InGaZnO4 quenched into the amorphous state at 3 K ps⁻¹, O atom (neighbours In at 2.09 Å (which has 4 O), In at 2.16 Å (6 O), In at 2.17 Å (6 O), In at 2.39 Å (6 O)), defect-free quenched configuration #3 by r²SCAN (remark: not checked against measurements; a learned potential made the glass) → initial-state O 1s core-level binding energy shift relative to the O average in the defect-free film -0.18 eV